First-principles data

With r2SCAN+rVV10, we obtain for the band of the C-C stretch of CH3 bonded to C (mixed with the N-C stretch of CH3 bonded to N; the higher in wavenumber of 2 such; 2 modes per cell) at the reacting site before the step O-H* + (O)2Hf(NEtMe)2* → (O)3Hf(NEtMe)* + HNEtMe (earlier: Hf(NEtMe)4 binds at O-H and loses NEtMe as HNEtMe, then the grafted group loses NEtMe as HNEtMe to another O-H) on a-SiO2 terminated by OH at an areal density of 4.1 nm⁻² (1.5 nm² cell) (remark: such values missed their lab check in r2SCAN+rVV10; one small patch, and a learned potential made the glass) a harmonic band position averaged over modes with intensities as weights of 1066 1/cm.